DFT results

Q: What does r2SCAN give for YCu (Pm-3m)?
A: The net magnetic moment is 0.00 μB/atom.

Q: What does r2SCAN give for Ti2Mo5S13 (R3, #146)?
A: The formation energy is -1.09 eV/atom.

Task: estimate the r2SCAN result for the (114) surface of Pd2CuAg5 (I4mm).
Answer: adsorption energy of whole H2 in r2SCAN -0.30 eV

Q: What does r²SCAN-D4 give for Ni(pyrazine)2SiF6?
A: The binding of CO2 is 55.7 kJ/mol, the binding of C2H2 is 54.6 kJ/mol and the binding of Xe is 29.2 kJ/mol.